wurtzite GaN, Fe_Ga–V_Ga complex, charge -3, spin 5/2, about C1 symmetry, nucleus: Ga with 4 N at 1.92 to 1.96 Å, 3.2 Å from the atom with the most spin, the lower in isotropic coupling's size of 2 such by HSE06 hybrid DFT -> C_Q(⁶⁹Ga) -8.46 MHz, asymmetry of the EFG tensor 0.38, N↑ − N↓ in the atom's Voronoi cell 0.008 electrons, local s-channel spin population (PAW-sphere projection) 0.002 electrons, site-projected net spin of p character (PAW sphere) 0.005 electrons, d-orbital spin population in the atom's PAW sphere 0.003 electrons